Simulation summary

Compound; Space group; System; Functional; Remark; ⁶⁷Zn Fermi contact parameter a [MHz]; ⁶⁷Zn anisotropic hyperfine constant b (A∥ = a + 2b) [MHz]
wurtzite zinc oxide; P63mc, No. 186; Pd_{Zn}, charge +2, spin 1, about C3v symmetry, nucleus: Zn with 4 O at 1.92 to 2.06 Å, 3.02 Å from the atom with the most spin, mean of 3 alike; DD-PBE0 on HSE06 geometries; the isotropic part lacks core polarization; -2.76; 0.06